1. AlBN2 (Cm), +0.5% (100) biaxial strain: AK13 calculated smallest direct gap 4.344 eV